DFT results

## w-aluminium nitride, vacancy–zirconium defect pair (Vac_N–Zr_Al), charge -1, spin 1/2, about Cs symmetry, nucleus: N with 4 Al at 1.87 to 1.95 Å, 3.52 Å from the atom with the most spin, mean of 2 alike
HSE06 results
¹⁴N principal hyperfine coupling constant (smallest in magnitude): 21.6 MHz
¹⁴N HFC principal value Aii (second largest in magnitude): 21.8 MHz
largest-magnitude principal value of the ¹⁴N hyperfine tensor: 29.0 MHz
core-polarization correction to the ¹⁴N Fermi-contact hyperfine coupling: -2.01 MHz